Compound	Symmetry	Case	Theory	Work function [eV]	experiment
ZrSi2	Cmcm	(151) facet	PBEsol	4.14	ZrSi2 (Cmcm): work function 3.8 eV (298 K)
VNi	P4/mmm	(101) surface, no spin	r2SCAN	4.91	-
Sc2Ir3Al	Cmmm	(010) facet	r2SCAN	4.15	-
ZrBeB	P63/mmc	(10-12) surface	r2SCAN	4.00	-
PdIn3	Cmcm	(130) facet	r2SCAN	4.24	-
ordered Hf0.5Ti2.5N2	C2/m	(11-2) facet	r2SCAN	3.21	-
Er3CuAl3Ge2	P-62m	(10-10) facet	PBEsol	3.13	-
Sc5Se2	C2/c	(11-1) surface	r2SCAN	3.13	-
W3B	Cmcm	(010) facet	r2SCAN	4.74	-
ScTiN2	R-3m	(10-14) surface	r2SCAN+rVV10	2.50	-
Sc3InS	Pnma	(111) facet	r2SCAN+rVV10	3.18	-
Zr4Ta2C5	C2/m	(10-1) surface	r2SCAN	3.54	-
Fe7Ni5	Cmmm	(201) facet	r2SCAN	4.92	-
Sc6SeS5	C2/m	(131) facet	r2SCAN	2.73	-
Co2Be	I4/mmm	(110) facet	r2SCAN	4.75	-
MgNiAl4	Cmcm	(010) facet, no spin	r2SCAN	4.00	-